Calculated properties

Lu2Ge2O7 [P-1], Co on Lu's site, site 2i at 0.23 0.45 0.24, in the growth that favours it most by r2SCAN with HSE06 band edges (remark: further charges may be stable) → formation energy ΔEf with the Fermi level at the center of the bandgap 0.84 eV
CaSn2O4 [Imma], (110) surface, ending in half a plane of Sn over O, from the bulk band edges by DFT (r2SCAN) → ionization energy 4.3 eV
N₃TaZn₂ [Cmc2₁], Ta on the Zn site by r2SCAN with HSE06 band edges → charge-state transition level (3+/2+) referenced to the VBM 1.99 eV, charge-state transition level (3+/2+) under the CBM 1.51 eV, charge-state transition level (2+/+) referenced to the VBM 2.05 eV, charge-state transition level (2+/+) under the CBM 1.44 eV, charge-state transition level (+/0) referenced to the VBM 3.05 eV, donor ionization energy (+/0) 0.44 eV
2H-MoS2 [P63/mmc], F on S's site next to Nb on Mo's site by hybrid DFT (HSE06) → acceptor ionization energy (0/-) 1.06 eV, charge-state transition level (0/-) under the CBM 0.38 eV
I₆MnPa [C2/m] by hybrid DFT (HSE06) → calculated electronic band gap of a single layer 3.00 eV
O₁₂Y₄Zr₃ [P1̄], (011̄) face, O termination above O, O, O and O by DFT (r2SCAN) → position of filled surface states above the valence band edge 0.34 eV, depth of empty surface states below the conduction band minimum 0.25 eV, directionally averaged tensile surface stress 2.5 N/m
Cu2MgSiSe4 [Pmn21], Al on Mg's site, in the growth that favours it most by r2SCAN with HSE06 band edges → formation energy E_f of the defect with charge +1 for a Fermi level at the top of the valence band -0.08 eV, formation energy E_f of the defect with charge 0 for a Fermi level at the top of the valence band 1.78 eV, formation energy E_f of the defect with charge -1 for a Fermi level at the top of the valence band 3.82 eV
Mo3S4 [P-1], neutral S vacancy, site 2i at 0.06 0.77 0.98, S-rich by DFT (r2SCAN) → formation energy 3.2 eV
Pb₀.₂₃₃Y₀.₇₆₇Te [Fm3̄m], random solid solution by r2SCAN+rVV10 (remark: The cell didn't keep the structure that is given, since its atoms moved up to 2.3 Å from their sites, the atoms of one kind of site moved 0.50 Å together and it was strained by 5%, so its values are those of a distorted form) → average Pb–Te bond length 3.72 Å, average Y–Te bond length 3.21 Å
zinc(II) oxide (ZnO), Ga–Mg defect pair (Ga_{Zn}–Mg_{Zn}) by DFT (r2SCAN) → complex binding energy (energy cost of separating the pair) for (Ga_{Zn}–Mg_{Zn})• formed from Ga_{Zn}• + Mg_{Zn}× -0.01 eV
bixbyite In2O3 [Ia-3], Mg on In's site next to N on O's site by DFT (r2SCAN) (remark: the host may rearrange around Mg_In–N_O(+4)) → charge-state transition level (4+/2+) referenced to the VBM 0.12 eV
ordered Ga₀.₈₇₅Al₀.₁₂₅P [F4̄3m], (100) face, half a plane of Ga termination above 4 P, from the bulk band edges by hybrid DFT (HSE06) → electron affinity 3.1 eV
Ga7AlO12 [P-1], Cr on Ga's site, site 2i at 0.09 0.09 0.7 by r2SCAN with HSE06 band edges → charge-state transition level (3+/2+) referenced to the VBM 0.58 eV, charge-state transition level (3+/2+) under the CBM 3.80 eV, charge-state transition level (2+/+) referenced to the VBM 1.36 eV, charge-state transition level (2+/+) under the CBM 3.02 eV, charge-state transition level (+/0) referenced to the VBM 3.03 eV, donor ionization energy (+/0) 1.35 eV
BaPd2As2 [P4/mmm], neutral Ba vacancy, Ba-rich by DFT (r2SCAN) → formation energy without structural relaxation 4.44 eV, Δμ_tot 0.0 μB
Bi₂O₇Sr₂ [Imma], Sn on the Bi site, 4d position, fractional coordinates 0.25, 0.25, 0.75 by r2SCAN with HSE06 band edges → charge-state transition level (+/0) referenced to the VBM 0.63 eV, donor ionization energy (+/0) 1.04 eV, acceptor ionization energy (0/-) 0.67 eV, charge-state transition level (0/-) under the CBM 1.00 eV
Y2Si2O7 [P21/m] by r2SCAN with HSE06 band edges (remark: only lower bounds) → p-type Fermi-level pinning energy relative to the valence band maximum 0.87 eV, depth of the n-type pinning level below EC 1.58 eV